According to r2SCAN, tetragonal Ca2GaGe3Zn4 in P-4m2 has a real permittivity ε′ at 633 nm of 8.0 and an imaginary part of the dielectric function at 633 nm of 21.
According to r2SCAN, tetragonal Pt2TaV5 in P-4m2 has an average QTAIM charge of Ta of 0.71 e, an average QTAIM charge of V of 0.77 e and an average QTAIM charge of Pt of -2.28 e.